First-principles data

Cs<sub>4</sub>Ag<sub>2</sub>TaNbSe<sub>8</sub> (space group F222) | rev-vdW-DF2 | heat of formation -0.97 eV/atom
Ba<sub>2</sub>InGaO<sub>5</sub> (space group Ima2) | rMS-RPBEl | heat of formation -2.09 eV/atom